Computed values

Task: estimate the r²SCAN result for an atomically thin sheet of NiTa₂F₁₂ (P1̄, triclinic) (2 layers).
Answer: computed band gap 3.6 eV

Q: What does LAK give for Sn2GeC (P-4m2)?
A: The computed band gap is 0.0 eV.

Q: What does HSE give for the (112̄0) face of CaYSeS (R3m, rhombohedral) (7.9 Å film)?
A: The computed band gap is 0.0 eV.

Task: estimate the HSE result for the (100) face of In₈Sn₃ (C2/m, monoclinic) (10.2 Å film).
Answer: computed band gap 0.0 eV

Q: What does HISS+SOC give for the (010) face of Ba₂ZnAl₂ (Immm, orthorhombic) (6.8 Å film)?
A: The computed band gap is 0.0 eV.

Q: What does SCAN give for an atomically thin sheet of Sn₂Te₃ (Pnma, orthorhombic) (2 layers)?
A: The computed band gap is 0.0 eV.

Task: estimate the HSE result for a (11-20) film of Rb3HCl2 (about 9 Å thick ({110} on the underlying cubic axes), with Cs for the outermost Rb).
Answer: computed band gap 3.6 eV

Q: What does HSE give for ordered Cs₀.₅Li₀.₅Cl (P4/nmm, tetragonal)?
A: The computed band gap is 6.4 eV.

Q: What does HSE give for the (010) face of TiCoSi (P2₁/m, monoclinic) (7.3 Å film)?
A: The computed band gap is 0.0 eV.

Task: estimate the WC result for LaRh₂Si₂ (I4/mmm, tetragonal).
Answer: computed band gap 0.0 eV

Q: What does HSE06+D3(BJ) give for In4Sb2Te9 (C2/m)?
A: The computed band gap is 0.0 eV.

Q: What does HSE06+D3 give for an atomically thin sheet of InGa₂Te₂Se (Cm, monoclinic) (1 layer)?
A: The computed band gap is 2.1 eV.

Q: What does GGA-PBEsol give for WNi2 (Immm)?
A: The computed band gap is 0.0 eV.

Q: What does DFT-LDA give for the (100) surface of MgZrRh (P4/nmm) (9.7 Å film)?
A: The computed band gap is 0.0 eV.

Q: What does r²SCAN give for the (0001) face of Mn₂PtNi₉ (P3̄m1, trigonal) (12.3 Å film)?
A: The computed band gap is 0.0 eV.

Task: estimate the HSE result for MnFeAl (I4mm, tetragonal).
Answer: computed band gap 0.0 eV